Simulation summary

phonons at Γ and the response to a field (r2SCAN) run on CdMgS2 (P-4m2, #115) finished: total (electronic + ionic) dielectric constant passed to AMSET = 7.5, effective POP energy = 40 meV
phonons at Γ and the response to a field (r2SCAN+rVV10) run on cinnabar-type HgSe (P3221) finished: total (electronic + ionic) dielectric constant passed to AMSET = 23.1, effective POP energy = 12 meV
phonons at Γ and the response to a field (r2SCAN) run on O3YZr (C2, #5) finished: total (electronic + ionic) dielectric constant passed to AMSET = 23.2, effective POP energy = 59 meV
phonons at Γ and the response to a field (r2SCAN+rVV10) run on Br4KTl (Pnna, #52) finished: total (electronic + ionic) dielectric constant passed to AMSET = 7.0, effective POP energy = 12 meV
phonons at Γ and the response to a field (r2SCAN+rVV10) run on AgKSe (P4/nmm, #129) finished: total (electronic + ionic) dielectric constant passed to AMSET = 12.1, effective POP energy = 18 meV
phonons at Γ and the response to a field (r2SCAN+rVV10) run on KNbSe2 (P63/mmc) finished: total (electronic + ionic) dielectric constant passed to AMSET = 12.3, effective POP energy = 24 meV
phonons at Γ and the response to a field (r2SCAN+rVV10) run on SbSiTe3 (R-3, #148), temperature: 300, bands: hse06, carriers: holes, doping: 19 finished: total (electronic + ionic) dielectric constant passed to AMSET = 33.4, effective POP energy = 17 meV
phonons at Γ and the response to a field (r2SCAN) run on La6O12W (R-3, #148) finished: total (electronic + ionic) dielectric constant passed to AMSET = 26.1, effective POP energy = 64 meV
phonons at Γ and the response to a field (r2SCAN+rVV10) run on CdHg2S4Zn (I-4, #82), temperature: 600, bands: hse06, carriers: electrons, doping: 19 finished: total (electronic + ionic) dielectric constant passed to AMSET = 14.2, effective POP energy = 24 meV
phonons at Γ and the response to a field (r2SCAN+rVV10) run on Al4Sb2SnTe (I-42m, #121) finished: total (electronic + ionic) dielectric constant passed to AMSET = 12.4, effective POP energy = 35 meV
phonons at Γ and the response to a field (r2SCAN+rVV10) run on hexagonal gallium(II) telluride (P6_3/mmc, #194) finished: total (electronic + ionic) dielectric constant passed to AMSET = 10.1, effective POP energy = 25 meV
phonons at Γ and the response to a field (r2SCAN) run on silicon monoselenide (Cmc2_1, #36) finished: total (electronic + ionic) dielectric constant passed to AMSET = 10.1, effective POP energy = 15 meV
phonons at Γ and the response to a field (r2SCAN+rVV10) run on BaIn2Te4 (Cccm, #66) finished: total (electronic + ionic) dielectric constant passed to AMSET = 11.3, effective POP energy = 17 meV
phonons at Γ and the response to a field (r2SCAN+rVV10) run on CdMgTe2 (P-4m2, #115) finished: total (electronic + ionic) dielectric constant passed to AMSET = 8.7, effective POP energy = 24 meV
phonons at Γ and the response to a field (r2SCAN) run on Y2TeS2 (Immm) finished: total (electronic + ionic) dielectric constant passed to AMSET = 13.3, effective POP energy = 32 meV
phonons at Γ and the response to a field (r2SCAN) run on La2O5Sr2 (C2/c, #15), temperature: 600, bands: hse06, carriers: electrons, doping: 19 finished: total (electronic + ionic) dielectric constant passed to AMSET = 23.5, effective POP energy = 56 meV
phonons at Γ and the response to a field (r2SCAN+rVV10) run on TlLaTe4 (P4/nbm) finished: total (electronic + ionic) dielectric constant passed to AMSET = 18.0, effective POP energy = 11 meV
phonons at Γ and the response to a field (r2SCAN+rVV10) run on cobalt antimony sulfide (P2_13, #198), temperature: 600, carriers: electrons, doping: 19 finished: total (electronic + ionic) dielectric constant passed to AMSET = 26.7, effective POP energy = 32 meV
phonons at Γ and the response to a field (r2SCAN) run on AlCu2InS2Se2 (C2, #5) finished: total (electronic + ionic) dielectric constant passed to AMSET = 10.2, effective POP energy = 32 meV
phonons at Γ and the response to a field (r2SCAN) run on chalcopyrite cadmium germanium phosphide finished: total (electronic + ionic) dielectric constant passed to AMSET = 13.2, effective POP energy = 37 meV
phonons at Γ and the response to a field (r2SCAN+U) run on GaNaO8W2 (P2/c, #13) finished: total (electronic + ionic) dielectric constant passed to AMSET = 13.2, effective POP energy = 66 meV
phonons at Γ and the response to a field (r2SCAN+rVV10) run on GeInTe3 (R-3, #148), temperature: 600, bands: hse06, carriers: electrons, doping: 19 finished: total (electronic + ionic) dielectric constant passed to AMSET = 17.9, effective POP energy = 16 meV
phonons at Γ and the response to a field (r2SCAN+rVV10) run on GaNaTe2 (I4/mcm, #140) finished: total (electronic + ionic) dielectric constant passed to AMSET = 16.1, effective POP energy = 19 meV
phonons at Γ and the response to a field (r2SCAN+rVV10) run on AlRb6Sb3 (P2_1/m, #11), temperature: 300, carriers: electrons, doping: 19 finished: total (electronic + ionic) dielectric constant passed to AMSET = 10.9, effective POP energy = 12 meV